Formula; Symmetry; Functional; Result
HfMoCr; Imma; r²SCAN; "magnitude of e²qQ/h at the Mo site 2.67 MHz; highest zero-field quadrupole resonance frequency of the Mo nuclei 0.762 MHz; V_zz(Cr) 1.99 ×10²¹ V/m²; η_Q(Cr) 0.59; magnitude of e²qQ/h at the Cr site 7.20 MHz; highest zero-field quadrupole resonance frequency of the Cr nuclei 3.81 MHz"
orthorhombic NbInMg2N4; Pmn2_1; r²SCAN; "magnitude of e²qQ/h at the In site 74.8 MHz; highest zero-field quadrupole resonance frequency of the In nuclei 12.4 MHz; V_zz(Nb) 3.71 ×10²¹ V/m²; η_Q(Nb) 0.54; magnitude of e²qQ/h at the Nb site 28.7 MHz; highest zero-field quadrupole resonance frequency of the Nb nuclei 4.67 MHz"
SrAuZnGe2; I-4m2; r²SCAN; "magnitude of e²qQ/h at the Zn site 8.83 MHz; highest zero-field quadrupole resonance frequency of the Zn nuclei 2.65 MHz; V_zz(Ge) 4.63 ×10²¹ V/m²; η_Q(Ge) 0.67; magnitude of e²qQ/h at the Ge site 21.9 MHz; highest zero-field quadrupole resonance frequency of the Ge nuclei 3.52 MHz"
Ba2Pt4CuSb3; P-4m2; r²SCAN; "magnitude of e²qQ/h at the Cu site 11.3 MHz; highest zero-field quadrupole resonance frequency of the Cu nuclei 5.66 MHz"